Calculated properties

1. Tl2SiKrF6 [I4/mmm, #139]: r²SCAN formation energy -2.6 eV per atom
2. ReOs2 [Pnma, #62]: r²SCAN formation energy -0.1 eV per atom